At the r2SCAN+rVV10 with HSE06 band edges level, Fm-3m BaF2(111) on Fm-3m SrCl2(111) shows an E_v(BaF₂) - E_v(SrCl₂) of -2.07 eV and an E_c(BaF₂) - E_c(SrCl₂) of 0.118 eV.
According to r2SCAN+rVV10 with HSE06 band edges, CsAgO (110) on top of BiO₂ (100) has an E_v(CsAgO) - E_v(BiO₂) of 1.29 eV and an E_c(CsAgO) - E_c(BiO₂) of 1.72 eV.